{"compound": "Hg5ZnS2Te4", "space_group": "P3m1", "system": "-1% uniaxial strain along [1-100]", "method": "SOGGA", "energy difference ΔE with respect to the unstrained lattice [meV/atom]": 0.323, "uniaxial stress (+ tensile, − compressive) [GPa]": -0.371}
{"compound": "CoNi2InSb", "space_group": "P-6m2", "system": "-0.75% uniaxial strain along [1-100]", "method": "MACE-MPA-0 (machine-learned potential)", "energy difference ΔE with respect to the unstrained lattice [meV/atom]": 0.351, "uniaxial stress (+ tensile, − compressive) [GPa]": -0.972}